Task: estimate the HSE06-D3(BJ)//r2SCAN+rVV10 result for the etch step (*Ge)2(*SiF)SiF + HF(g) → (*Ge)(*SiF)SiF2 + *GeH (HF breaking the Si-Ge back bond; Ge in place of two of the site's Si neighbours) on Si(100)-2×1 with the dangling bond of every dimer atom saturated by one F (1.18 nm² cell) (remark: not checked against measurements).
Answer: adsorption energy before reaction (negative if bound) -0.31 eV and reaction energy (from the separated reactants to the product) -0.45 eV

Task: estimate the RPBE//r2SCAN+rVV10 result for the etch step (*Ge)2GeF2 + HF(g) → (*Ge)GeF3 + *GeH (HF breaking the Ge-Ge back bond; once the site has reacted with 1 F2) on Si0.5Ge0.5(100)-(2×1), with one F on each dimer atom (1.22 nm² cell) (remark: not checked against measurements; one random arrangement of the alloy).
Answer: adsorption energy before reaction (negative if bound) -0.05 eV and reaction energy (from the separated reactants to the product) 0.34 eV